DFT results

When the (110) facet of RhCoZnAl (F-43m) (film thickness 6.2 Å) is calculated with HSE12s, the magnetic moment per atom is 0.45 Bohr magnetons per atom.